Computed values

## CdS in Pmmn, (010) surface, 19.1 Å film
DFT (PBEsol) results
γ_surf: 0.28 J m⁻²

## La2Ni2Sn in P4/mbm, No. 127, (100) surface plane, 7.5 Å thick film
r2SCAN meta-GGA results
work function Φ: 2.47 eV